Computed values

When a KLaO₂ (0001)/Cu₂CdGeS₄ (010) stack is calculated with r²SCAN+rVV10 with HSE06 band edges, the valence band lineup (KLaO₂ measured from Cu₂CdGeS₄) is 1.07 eV and the conduction band lineup (KLaO₂ measured from Cu₂CdGeS₄) is 4.51 eV.

When a LiOH (001)/Bi₂MgO₆ (100) stack is calculated with r²SCAN+rVV10 with HSE06 band edges, the valence band lineup (LiOH measured from Bi₂MgO₆) is 0.655 eV and the conduction band lineup (LiOH measured from Bi₂MgO₆) is 5.77 eV.

We ran r²SCAN+rVV10 with HSE06 band edges on a tetragonal BaTiO₃ (100)/PbTe (100) stack and found that its valence band lineup (BaTiO₃ measured from PbTe) is -2.67 eV and its conduction band lineup (BaTiO₃ measured from PbTe) is 0.228 eV.

When F-43m BN(100) on I4mm BaSrTi2O6(110) [perovskite (100)] is calculated with r²SCAN+rVV10 with HSE06 band edges, the valence band lineup (BN measured from BaSrTi₂O₆) is 1.38 eV and the conduction band lineup (BN measured from BaSrTi₂O₆) is 3.87 eV.

We ran r²SCAN+rVV10 with HSE06 band edges on P2/c GdTaO4(010) on I4/mcm KN3(101) (remark: 4f levels left out) and found that its valence band lineup (GdTaO₄ measured from KN₃) is -1.13 eV and its conduction band lineup (GdTaO₄ measured from KN₃) is -1.05 eV.

We ran r²SCAN+rVV10 with HSE06 band edges on a RbO (001)/AgAlSe₂ (101) stack and found that its valence band lineup (RbO measured from AgAlSe₂) is 1.22 eV and its conduction band lineup (RbO measured from AgAlSe₂) is 2.41 eV.

When a BiOBr (001)/Si (100) stack, coincidence cell 2 is calculated with r²SCAN+rVV10 with HSE06 band edges, the valence band lineup (BiOBr measured from Si) is -2.72 eV and the conduction band lineup (BiOBr measured from Si) is -1.04 eV.

We ran r²SCAN+rVV10 with HSE06 band edges on a BiInO₃ (010)/Cu₂O (110) stack and found that its valence band lineup (BiInO₃ measured from Cu₂O) is -1.56 eV and its conduction band lineup (BiInO₃ measured from Cu₂O) is 0.328 eV.

We ran r²SCAN+rVV10 with HSE06 band edges on a BeTe (110)/RuAs₂ (001) stack, coincidence cell 2 and found that its valence band lineup (BeTe measured from RuAs₂) is -0.148 eV and its conduction band lineup (BeTe measured from RuAs₂) is 1.24 eV.

When a GaSb (110)/ScCl₃ (0001) stack is calculated with r²SCAN+rVV10 with HSE06 band edges, the valence band lineup (GaSb measured from ScCl₃) is 4.23 eV and the conduction band lineup (GaSb measured from ScCl₃) is -0.307 eV.

When a GaSb (110)/TiO₂ (101) [I4₁/amd] stack is calculated with r²SCAN+rVV10 with HSE06 band edges, the valence band lineup (GaSb measured from TiO₂) is 2.92 eV and the conduction band lineup (GaSb measured from TiO₂) is -0.0536 eV.

We ran r²SCAN+rVV10 with HSE06 band edges on a hexagonal BN (0001)/InGaSb₂ (100) [zincblende (110)] stack and found that its valence band lineup (BN measured from InGaSb₂) is -2.58 eV.